TaPd2Al [P4/mmm], (001) in-plane biaxial strain of -1%
functional: PET-OMat-S (machine-learned potential)
strain energy: 2.420 meV per atom
average in-plane normal stress (+ tensile, − compressive): -2.500 GPa

palmierite-type strontium orthovanadate, (10-10) in-plane biaxial strain of -1.5%
functional: PET-MAD-S 1.6 (machine-learned potential)
strain energy: 3.852 meV per atom
average in-plane normal stress (+ tensile, − compressive): -2.943 GPa